Cu1 In1 Mg1 Ni1 (space group F-43m, #216) by r²SCAN => CIELAB lightness 75, a* -7, b* -16, colour coordinate C* (CIELAB) 17
KCuFeSe2 (space group I-4m2) by r²SCAN => ΔE_hull 54 meV per atom, cohesive energy 3.58 eV/atom, ρ 4.72 g/cm3